Computed values

Mo₃Al₈ intermetallic (space group C2/m, No. 12), isolated Pd impurity
functional: r²SCAN
remark: it replaces Mo; with a chemical potential of -0.94 eV for the replaced atom
enthalpy of dissolution of the solute from its elemental form: -1.00 eV

LaNiSn (space group Pnma), dilute Mg solute
functional: r²SCAN
remark: it replaces Ni; with a chemical potential of -0.09 eV for the replaced atom
enthalpy of dissolution of the solute from its elemental form: 0.44 eV

Sr₁₁Ga₄Sn₃ intermetallic (space group Fm-3m, No. 225), isolated Al impurity
functional: r²SCAN
remark: it replaces Sr; with a chemical potential of 0.0 eV for the replaced atom
enthalpy of dissolution of the solute from its elemental form: -1.07 eV

C54 TiGe₂, isolated S impurity
functional: r²SCAN
remark: it replaces Ge; with a chemical potential of 0.0 eV for the replaced atom
enthalpy of dissolution of the solute from its elemental form: -0.38 eV

nickel palladium germanide NiPdGe (space group P4/nmm, No. 129), isolated Sc impurity
functional: r²SCAN
remark: it replaces Ge; with a chemical potential of -1.06 eV for the replaced atom
enthalpy of dissolution of the solute from its elemental form: -0.96 eV

Ta₄AlC₃ MAX phase, isolated Co impurity
functional: r²SCAN
remark: it replaces Al; with a chemical potential of -0.16 eV for the replaced atom
enthalpy of dissolution of the solute from its elemental form: 0.51 eV

copper mercury tin sulfide Cu₂HgSnS₄ (space group I-42m, No. 121), isolated Si impurity
functional: r²SCAN
remark: it replaces Sn; with a chemical potential of -0.51 eV for the replaced atom
enthalpy of dissolution of the solute from its elemental form: -1.18 eV

Hf3Ge2 (space group P4/mbm), dilute Zn solute
functional: r²SCAN
remark: it replaces Ge; with a chemical potential of -1.13 eV for the replaced atom
enthalpy of dissolution of the solute from its elemental form: 0.23 eV

Mo2C (space group Pbcn), dilute Zr solute on Mo's site
functional: r²SCAN
remark: with a chemical potential of -0.08 eV for the replaced atom
enthalpy of dissolution of the solute from its elemental form: -1.01 eV

γ1-Cu₉Ga₄, isolated P impurity
functional: r²SCAN
remark: it replaces Cu; with a chemical potential of -0.11 eV for the replaced atom
enthalpy of dissolution of the solute from its elemental form: 0.22 eV

Mn₂Al₃ intermetallic (space group P4₁32, No. 213), isolated Sn impurity
functional: r²SCAN
remark: it replaces Al; with a chemical potential of -0.16 eV for the replaced atom
enthalpy of dissolution of the solute from its elemental form: 1.12 eV

tantalum molybdenum nitride TaMoN (space group P4/nmm, No. 129), isolated Ga impurity
functional: r²SCAN
remark: it replaces Ta; with a chemical potential of -1.63 eV for the replaced atom
enthalpy of dissolution of the solute from its elemental form: 1.08 eV